Calculated properties

compound & symmetry & case & theory & result & lab value \\
\hline
CdZrF6 & Fm-3m & - & r²SCAN & D$_{calc}$ 3.48 g/cm3; E$_{hull}$ (compound itself excluded from the hull) 37 meV per atom; cohesive energy (E$_{coh}$) 4.94 eV per atom & - \\
Sr$_2$Ru$_3$O$_{10}$ & P$\bar{1}$, no. 2 & - & r²SCAN & shear elastic modulus 29 GPa; elastic modulus (E) 77 GPa & - \\
In$_2$SnTe & I$\bar{4}$2d, no. 122 & - & G0W0 from HSE06 with spin-orbit coupling & E$_{inv}$ (G0W0, negative for inverted bands) 0.17 eV; G₀W₀ margin of the topological class 0.17 eV & - \\
BaSrAuN (10$\bar{1}$7) surface & R3m, no. 160 & - & r²SCAN & specific surface energy 0.48 J m-2 & - \\
NaBeAsO4 & I-4 & - & r²SCAN+rVV10 & shear elastic modulus 41 GPa; elastic modulus (E) 102 GPa & - \\
Ti3TlC & Pm-3m & (111) surface & r²SCAN & specific surface energy 2.22 J m-2 & - \\
Cu$_3$InO$_6$ & Cmmm, no. 65 & - & spin-polarised G0W0 from HSE06 & E(lowest unoccupied d) − E$_{CBM}$ (G₀W₀/HSE06) 0.00 eV & - \\
InAl$_2$N$_3$ & Cmc2$_1$, no. 36 & - & HSE06 & theoretical min. direct gap 3.07 eV & - \\
Mn$_6$CoRu & P4/mmm, no. 123 & - & r²SCAN & net spin moment 1.12 μ_B/atom & - \\
D88 pentatitanium trisilicide & - & - & PBEsol+DMFT at 600 K with a fixed double counting, paramagnetic & DMFT-calculated electronic gap of the paramagnet 0.0 eV; m*/m$_{band}$ (DMFT) 1.22; γ$_{DMFT}$ per f.u. 12.9 mJ/(mol K²); largest DMFT instantaneous local moment m$_{inst}$ along the spin quantisation axis 1.64 μ_B; largest persistent on-site moment along one axis in the paramagnetic DMFT solution 0.16 μ_B & band gap = 0 eV (metallic, no gap) \\
CrIrO$_4$ & Cmmm, no. 65 & - & r²SCAN & D$_{calc}$ 8.42 g/cm3; E$_{hull}$ (compound itself excluded from the hull) 2 meV per atom; cohesive energy (E$_{coh}$) 5.24 eV per atom; density of states at the Fermi level 0.28 per eV per atom & - \\
SiNCl & Pca2$_1$, no. 29 & - & r²SCAN & D$_{calc}$ 2.37 g/cm3; E$_{hull}$ (compound itself excluded from the hull) -19 meV per atom; cohesive energy (E$_{coh}$) 4.95 eV per atom & - \\
NdTiBi$_3$ & Pbcm, no. 57 & - & r²SCAN+rVV10 & volume per atom 27.9 Å^3/atom & - \\
chalcopyrite zinc silicon arsenide & - & - & r²SCAN+rVV10 & shear elastic modulus 49 GPa; elastic modulus (E) 121 GPa & - \\
β-diniobium nitride (11$\bar{2}$1) surface & - & - & r²SCAN & work function φ 4.08 eV & - \\
SmPt2Si2 & P4/nmm & (102) surface & r²SCAN & specific surface energy 1.52 J m-2 & - \\
PaV$_3$O$_6$ & R3, no. 146 & - & r²SCAN & volume per atom 11.5 Å^3/atom & - \\
Mn$_2$ZnGa & I4/mmm, no. 139 & - & r²SCAN & site magnetic moment (max.) 3.59 μ_B; saturation magnetisation μ_0M_s 0.00 T; magnitude of the spin polarisation of the Fermi-level density of states 0.00 %; magnetic energy difference ΔE = E$_{other}$ − E$_{FM}$ (lowest-energy other order) -25 meV per magnetic atom & - \\
SrAg$_2$MnV$_2$O$_8$ & C2/c, no. 15 & - & r²SCAN+U & shear elastic modulus 22 GPa; elastic modulus (E) 58 GPa & - \\
yavapaiite-type BaGe(PO$_4$)$_2$ & - & - & r²SCAN0 & theoretical min. direct gap 8.14 eV; D$_{calc}$ 4.30 g/cm3; E$_{hull}$ (compound itself excluded from the hull) -44 meV per atom & - \\
ScSbTe & P4/nmm, no. 129 & - & vdW-DF-cx & volume per atom 24.8 Å^3/atom & - \\
CaRh$_3$Sn$_2$ & P6/mmm, no. 191 & - & r²SCAN & volume per atom 19.7 Å^3/atom & - \\
Th3Si4 & Immm & (101) surface & r²SCAN & work function φ 3.38 eV & - \\
Sr$_3$Fe$_2$O$_5$Br$_2$ & I4/mmm, no. 139 & - & r²SCAN+U+rVV10 & net spin moment 0.00 μ_B/atom & - \\